Within r2SCAN meta-GGA, a neutral Te vacancy defect (Vac_Te) (site 1 of 2) in Sc6Te3SeS2 (C2/m, #12) (36-atom cell, from the pure elements) is found to have a formation enthalpy of 3.5 eV.

A Bi substitutional on Ge (Bi_Ge) (next to 3 Ge and 1 Si) in ordered Si0.5Ge0.5 (Cmc2_1, #36) (1 in 18) was studied in HSE06 hybrid DFT, where its calculated width of the largest electronic gap close to EF equals 0.638 eV and its calculated gap between the highest occupied and lowest unoccupied levels equals 0.000 eV. As measured, Si0.5Ge0.5 (alloy, amorphous) has an optical gap of 1.45 eV (film, hydrogenated a-Si,Ge:H, about 50 at.% Ge, glow discharge, Tauc plot).

Within PBEsol+DMFT, ZrNbTa2Si2 (P4mm, #99) is found to have a calculated band gap Eg of 0.0 eV.

Within r2SCAN meta-GGA, the (110) surface plane of Cs2KIrH6 (Fm-3m, #225) (9.3 Å film) is found to have an ionisation energy of 3.5 eV.

Within DFT (PBEsol), LaAuBi (P6_3/mmc, #194) is found to have a calculated gap between the highest occupied and lowest unoccupied levels of 0.000 eV.

A (11-20) surface slab of ordered InP0.75Sb0.25 (about 11 Å thick ({110} on the underlying cubic axes), with As for the outermost Sb) was studied in HSE12s, where its ionisation energy equals 5.3 eV.

Within optB88-vdW+U+SOC, K2MnF5 (P4/mmm, #123) (remark: not the ground state) is found to have a magnetization M of 0.5 μB per atom.

A neutral Pt vacancy (11-fold site) in LaPt5Sb (P-1) (42-atom cell) was studied in r2SCAN meta-GGA, where its DOS within ~0.4 eV of EF equals 0.500 states/eV per atom.